First-principles data

RPBE run on MnN (manganese mononitride) (P4/mmm), (001)-oriented surface finished: H adsorption energy (RPBE) = -0.50 eV, DFT-RPBE OH adsorption energy = -0.94 eV, difference in adsorption energy (H minus OH) calculated with the RPBE functional = 0.44 eV
RPBE run on MnFe3GeAs3 (Pm), (10-1) surface, slab: large finished: H adsorption energy (RPBE) = -0.14 eV, S adsorption energy (RPBE) = -0.95 eV, ΔE_H* − ΔE_S* (RPBE) = 0.82 eV
RPBE run on Sr4Pt (Cmce), (010)-oriented surface finished: H adsorption energy (RPBE) = -0.44 eV, DFT-RPBE CO adsorption energy = -0.32 eV, difference in adsorption energy (H minus CO) calculated with the RPBE functional = -0.12 eV
RPBE run on marcasite-type RuAs2 (Pnnm), (101) surface finished: H adsorption energy (RPBE) = -0.06 eV
RPBE run on Ho15Ga29Sb (Cm), (001)-oriented surface finished: H adsorption energy (RPBE) = -0.24 eV
RPBE run on Rh2Pd6ZnIn7 (Fd-3m), (110)-oriented surface finished: H adsorption energy (RPBE) = -0.16 eV
RPBE run on Cu3Ir3S8 (R-3m), (0001) surface finished: H adsorption energy (RPBE) = -0.36 eV, DFT-RPBE OH adsorption energy = 0.67 eV, difference in adsorption energy (H minus OH) calculated with the RPBE functional = -1.03 eV
RPBE run on CoNi2 (P-3m1), (0001)-oriented surface finished: H adsorption energy (RPBE) = -0.30 eV